{"compound": "cubic Pb3Ca", "space_group": "Pm-3m", "method": "GGA-PBEsol", "remark": "doubtful", "density of states within about 0.2 eV of the Fermi level [states/eV per atom]": 0.493, "mean Fermi velocity [10⁵ m/s]": 4.935}